{"formula": "MgZnO2", "sg": "Pmc21", "xc": "PBEsol", "theoretical width of the largest electronic gap close to EF [eV]": 2.020, "theoretical gap between the highest occupied and lowest unoccupied levels [eV]": 2.020, "experiment": "Mg0.5Zn0.5O (alloy): band gap 4.5 eV (film)"}
{"formula": "In2SiS (11-20)", "sg": "R3m", "case": "8.5 Å film", "xc": "r2SCAN+rVV10", "ionization potential (IP) [eV]": 5.0}